crystal & symmetry & case & method & remark & change in relaxed work of separation per Zn atom (bulk-to-surface segregation energy, negative if embrittling) [eV] & relative change in relaxed work of separation with respect to the pure crystal [%] \\
\hline
cobalt & P6$_3$/mmc, no. 194 & (0001) cleavage with Zn replacing Co atoms at the fracture plane, Γ_Zn = 4.78 nm⁻² (1 per 4 primitive 2D cells), cell charge q = 0, cleaved between atomic planes spaced by 1.98 Å & r²SCAN on rescaled PBEsol geometries & the same calculation in PBEsol missed its lab check & -0.73 & -12.7 \\